First-principles data

Q: What does r2SCAN give for Cu₃Ba₂S₅ in Cmmm (+2% biaxial strain in the (001) plane) (remark: without LO-TO splitting)?
A: The ω_max(Γ) is 342 1/cm.

Task: estimate the r2SCAN result for Ba₂N₂Br in C2/c (remark: without LO-TO splitting).
Answer: ω_max(Γ) 1288 1/cm

Task: estimate the PBEsol result for VWTiC₃ in P3m1 (-0.5% biaxial strain in the (10-10) plane) (remark: without LO-TO splitting).
Answer: ω_max(Γ) 693 1/cm

Task: estimate the PET-OMAD-S (machine-learned potential) result for CuAu-I-type GaAs₀.₅Sb₀.₅ (remark: without LO-TO splitting).
Answer: ω_max(Γ) 237 1/cm